At the HSE06 level, In$_{4}$Sn$_{3}$O$_{12}$ (P$\bar{1}$, triclinic) shows a total magnetic moment per atom of 0.0 μB/atom.

According to r2SCAN, Ti$_{3}$ZnO (P4/mbm, tetragonal) has a total magnetic moment per atom of 0.0 μB/atom.

According to HSE06, Y$_{2}$Hf$_{2}$O$_{7}$ pyrochlore has a total magnetic moment per atom of 0.0 μB/atom.

At the r2SCAN level, Th$_{2}$NiSi$_{3}$ (P$\bar{6}$m2, hexagonal) shows a total magnetic moment per atom of 0.0 μB/atom.

At the r2SCAN level, Sr$_{2}$Au$_{3}$In$_{4}$ (P$\bar{6}$2m, hexagonal) shows a total magnetic moment per atom of 0.0 μB/atom.

According to r2SCAN, Lu$_{2}$Mo$_{2}$C$_{3}$ (C2/m, monoclinic) has a total magnetic moment per atom of 0.0 μB/atom.

According to r2SCAN+rVV10, BaPd$_{2}$Ge (Pmmn, orthorhombic) has a total magnetic moment per atom of 0.0 μB/atom.

At the r2SCAN level, Ba$_{2}$Te (R$\bar{3}$m, rhombohedral) shows a total magnetic moment per atom of 0.0 μB/atom.